DFT results

rev-vdW-DF2 run on CH2C(CH2)N on Ni/Si-terminated NiSi(111) in the presence of preadsorbed silicon (13.0 × 10¹⁴ atoms/cm²), surface cell area 1.16 nm² finished: shortest adsorbate-to-substrate C–Si bond distance = 1.93 Å, shortest adsorbate-to-substrate N–Si bond distance = 1.75 Å, r_max(C–H), adsorbate-internal bonds = 1.11 Å, largest C-C bond length inside the adsorbate = 1.50 Å, C–N bond length in the adsorbate = 1.42 Å
rev-vdW-DF2 run on CHCHC on the Si-terminated (021) facet of TiSi2 in the C49 structure (axis convention a < c < b) finished: shortest adsorbate-to-substrate C–Si bond distance = 1.85 Å, shortest adsorbate-to-substrate C–Ti bond distance = 2.14 Å, largest C-C bond length inside the adsorbate = 1.42 Å, C–H bond length in the adsorbate = 1.10 Å
rev-vdW-DF2 run on CH2C(CH2)NH2 surface species on a NiSi2(111) slab with silicon termination finished: shortest adsorbate-to-substrate C–Si bond distance = 2.03 Å, C-C bond length of the adsorbed species = 1.46 Å, C–N bond length in the adsorbate = 1.34 Å
rev-vdW-DF2 run on HCHO on the Mo/Si-terminated (110) surface of tetragonal MoSi2 finished: shortest adsorbate-to-substrate C–Si bond distance = 1.94 Å, shortest adsorbate-to-substrate C–Mo bond distance = 2.61 Å, shortest adsorbate-to-substrate H–Mo bond distance = 2.14 Å, shortest adsorbate-to-substrate O–Si bond distance = 1.78 Å, shortest adsorbate-to-substrate O–Mo bond distance = 2.38 Å, r_max(C–H), adsorbate-internal bonds = 1.15 Å
rev-vdW-DF2 run on HCN adsorbed on Co/Si-terminated CoSi2(110) finished: shortest adsorbate-to-substrate C–Si bond distance = 1.93 Å, shortest adsorbate-to-substrate C–Co bond distance = 2.04 Å, shortest adsorbate-to-substrate N–Si bond distance = 1.74 Å, shortest adsorbate-to-substrate N–Co bond distance = 2.00 Å, C–H bond length in the adsorbate = 1.10 Å, C–N bond length in the adsorbate = 1.33 Å